Simulation summary

According to HSE06-D3(BJ)//r²SCAN+rVV10, the etch step (*Si)2(*SiH)SiF + HF(g) + H2O(g) → (*Si)2SiF2 + *SiH2 + H2O(g) (HF breaking the Si-Si dimer bond, with H2O as the proton's relay; doped with P; P in place of a subsurface Si, two bonds from the site) on Si(100)-2×1 with the dangling bond of every dimer atom saturated by one H (simulation cell of 1.18 nm²) (remark: not checked against measurements; a state is metallic, and so sensitive to the k-mesh; its electronic state is in doubt) has a co-adsorption energy of both molecules before reaction (negative if bound) of -0.75 eV.
According to rev-vdW-DF2//r²SCAN+rVV10, the etch step (*NH)(*O)SiF2 + HF(g) + H2O(g) → (*O)SiF3···*NH2 + H2O(g) (HF adding across the Si-N back bond, with H2O as the proton's relay; once the site has reacted with 1 HF) on amorphous Si₂N₂O surface bearing 1.7 NH₂ groups, 3.4 OH groups and 3.4 NH groups per square nanometer (at the Si initially coordinated to two F (1.58, 1.60 Å), one O (1.62 Å) and one N (1.68 Å), 1.18 nm² surface cell) (remark: not checked against measurements; one patch of a glass that a learned potential made; one site of one small amorphous model; the surface is metastable, as it has a lower form) has a co-adsorption energy of both molecules before reaction (negative if bound) of -1.23 eV.
According to ωB97M-V//r²SCAN+rVV10, the etch step (*O)SiF3 + HF(g) + H2O(g) → *OH + H2O(g) + SiF4(g) (HF breaking the last Si-O back bond, with H2O as the proton's relay; once the site has reacted with 1 HF) on amorphous SiO₂ with an OH coverage of 4.1 nm⁻² (Si site with initial d(Si–F) = 1.56, 1.57, 1.57 Å and d(Si–O) = 1.59 Å, 1.45 nm² supercell) (remark: not checked against measurements; one patch of a glass that a learned potential made; one site of one small amorphous model; the surface is metastable, as it has a lower form) has a co-adsorption energy of both molecules before reaction (negative if bound) of -1.21 eV, a reaction energy (from the separated reactants to the separated products) of -0.08 eV, a reaction energy (from the separated reactants to the adsorbed products, before desorption) of -0.97 eV and a desorption energy of both gaseous products of 0.89 eV.
At the rev-vdW-DF2//r²SCAN+rVV10 level, the etch step *In + *PH + HF(g) + H2O(g) → *In-F + *PH-H + H2O(g) (HF splitting its H-F bond over In and PH, with H2O as the proton's relay) on InP(100)-(2×2), ending in P dimers with one H each (surface area of 1.39 nm² per cell) (remark: not checked against measurements) shows a co-adsorption energy of both molecules before reaction (negative if bound) of -0.97 eV, a reaction energy (from the separated reactants to the separated products) of -0.52 eV, a reaction energy (from the separated reactants to the adsorbed products, before desorption) of -0.97 eV and a desorption energy of the gaseous product of 0.45 eV.
At the HSE06-D3(BJ)//r²SCAN+rVV10 level, the etch step *Al + *NH2 + HF(g) + HF(g) → *Al-F + HF(g) + NH3(g) (HF turning NH2 into NH3, with a second HF as the proton's relay) on AlN(0001), with NH2 on three in four of the top Al atoms and NH3 on the rest (1.00 nm² cell) (remark: not checked against measurements; the polar slab has an unscreened field) shows a co-adsorption energy of both molecules before reaction (negative if bound) of -0.50 eV, a reaction energy (from the separated reactants to the separated products) of -1.56 eV and a reaction energy (from the separated reactants to the adsorbed products, before desorption) of -0.39 eV.
At the RPBE//r²SCAN+rVV10 level, the etch step *Hf + *NH2 + HF(g) + H2O(g) → *Hf-F + H2O(g) + NH3(g) (HF turning NH2 into NH3, with H2O as the proton's relay) on aminated monoclinic HfO2(001), with 3.8 bridging NH2 and 3.8 bridging OH per nm² (1.06 nm² cell) (remark: not checked against measurements; the surface is metastable, as it has a lower form) shows a co-adsorption energy of both molecules before reaction (negative if bound) of -0.22 eV, a reaction energy (from the separated reactants to the separated products) of -0.80 eV, a reaction energy (from the separated reactants to the separated products, at the best site found) of -1.26 eV and a reaction energy (from the separated reactants to the adsorbed products, before desorption) of -1.37 eV.
At the HSE06-D3(BJ)//r²SCAN+rVV10 with a CCSD(T) cluster correction level, the etch step (*N)2(*NH)SiH + HF(g) + H2O(g) → (*N)2SiHF···*NH2 + H2O(g) (HF adding across the Si-N back bond (to *NH), with H2O as the proton's relay) on β-Si₃N₄(0001) with a mixed termination of 6.0 NH₂ nm⁻² and 6.0 NH nm⁻² (simulation cell of 1.50 nm²) (remark: not checked against measurements) shows a co-adsorption energy of both molecules before reaction (negative if bound) of -0.99 eV, a reaction energy (from the separated reactants to the separated products) of 0.06 eV, a reaction energy (from the separated reactants to the adsorbed products, before desorption) of -0.50 eV and a desorption energy of the gaseous product of 0.56 eV.
At the rev-vdW-DF2//r²SCAN+rVV10 level, the etch step (*Ge)(*GeH)2GeF + HF(g) + H2O(g) → (*Ge)(*GeH)GeF2 + *GeH2 + H2O(g) (HF breaking the Ge-Ge chain bond, with H2O as the proton's relay) on H-Ge(110) surface with each top Ge atom singly terminated (simulation cell of 1.36 nm²) (remark: not checked against measurements) shows a co-adsorption energy of both molecules before reaction (negative if bound) of -0.91 eV, a reaction energy (from the separated reactants to the separated products) of 0.53 eV, a reaction energy (from the separated reactants to the adsorbed products, before desorption) of 0.24 eV and a desorption energy of the gaseous product of 0.29 eV.
At the HSE06-D3(BJ)//r²SCAN+rVV10 level, the etch step *TiCl2 + *O + HF(g) + H2O(g) → *TiCl2-F + *O-H + H2O(g) (HF splitting its H-F bond over TiCl2 and O, with H2O as the proton's relay) on chlorinated rutile TiO₂(110) (2.6 terminal Cl/nm², 2.6 bridging Cl/nm²) (initial-state bond distances from one Ti at the site: 1.83, 1.84, 1.96 and 2.01 Å to O, 2.47 and 2.50 Å to Cl, surface cell of 1.15 nm²) (remark: not checked against measurements; includes the strain of a crowded layer; sensitive to the slab's thickness) shows a co-adsorption energy of both molecules before reaction (negative if bound) of -2.13 eV.
At the HSE06-D3(BJ)//r²SCAN+rVV10 level, the etch step (*Ge)2(*SiH)GeH + H2O(g) + H2O(g) → (*Ge)2(*SiH)Ge(OH) + H2(g) + H2O(g) (H2O replacing H, with a second H2O as the proton's relay) on Si₀.₅Ge₀.₅(100)(2×1) with one H per dimer atom (surface area of 1.22 nm² per cell) (remark: not checked against measurements; one random arrangement of the alloy) shows a co-adsorption energy of both molecules before reaction (negative if bound) of -0.58 eV, a reaction energy (from the separated reactants to the separated products) of 0.13 eV, a reaction energy (from the separated reactants to the adsorbed products, before desorption) of -0.42 eV and a desorption energy of both gaseous products of 0.55 eV.
According to ωB97M-V//r²SCAN+rVV10, the etch step *Zr + *OH + HF(g) + HF(g) → *Zr-F + HF(g) + H2O(g) (HF turning OH into H2O, with a second HF as the proton's relay) on ZrO₂(1̄11) in the monoclinic phase, hydroxylated with 4.5 bridge-site OH per nm² (surface area of 1.33 nm² per cell) (remark: not checked against measurements) has a co-adsorption energy of both molecules before reaction (negative if bound) of -1.81 eV, a reaction energy (from the separated reactants to the separated products) of -0.47 eV, a reaction energy (from the separated reactants to the adsorbed products, before desorption) of -2.38 eV and a desorption energy of both gaseous products of 1.91 eV.
According to rev-vdW-DF2//r²SCAN+rVV10, the etch step *Al + *OH + HF(g) + HF(g) → *Al-F + HF(g) + H2O(g) (HF turning OH into H2O, with a second HF as the proton's relay) on amorphous Al₂O₃ with an OH coverage of 7.2 nm⁻² (surface area of 1.11 nm² per cell) (remark: not checked against measurements; one patch of a glass that a learned potential made; other bonds change too; the surface is metastable, as it has a lower form) has a co-adsorption energy of both molecules before reaction (negative if bound) of -1.57 eV.
At the ωB97M-V//r²SCAN+rVV10 level, the etch step *GaCl2 + *N + HF(g) + H2O(g) → *GaCl2-F + *N-H + H2O(g) (HF splitting its H-F bond over GaCl2 and N, with H2O as the proton's relay) on GaN(0001), with three Cl for every four top Ga atoms (surface area of 1.05 nm² per cell) (remark: not checked against measurements; other bonds change too; the polar slab has an unscreened field) shows a co-adsorption energy of both molecules before reaction (negative if bound) of -1.56 eV.